r²SCAN gives SnV2O4 in P1, #1 a total magnetic moment per atom of 0.00 μB/atom. r²SCAN gives Ba2Ag2GeAs in P-6m2, #187 a D_calc of 6.19 g/cm^3, an energy relative to competing phases of 42 meV atom⁻¹ and an atomization energy per atom of 3.45 eV atom⁻¹. r2SCAN+rVV10 gives Cs4Zr15C12O6 in P-3 a V/N of 23.8 A^3/atom. r2SCAN+rVV10 predicts that ordered BeSn0.5Si0.5As2 in P2221, #17 has a D_calc of 4.73 g/cm^3, an energy relative to competing phases of 21 meV atom⁻¹ and an atomization energy per atom of 3.79 eV atom⁻¹. r²SCAN gives the (1 0 3) surface plane of NaBaCuSe2 in Fddd, #70 a surface energy γ of 0.26 J m⁻². HSE06 gives Rb2Zn2ThSeS4 in Cmc21, #36 a calculated E_g of 2.63 eV. r2SCAN+D4 predicts that SbTe2 in P63mc, #186 has a V/N of 32.9 A^3/atom. RPBE gives Tc3Ge2As in P212121 an energy of hydrogen adsorption with the revised Perdew–Burke–Ernzerhof (RPBE) functional of -0.27 eV.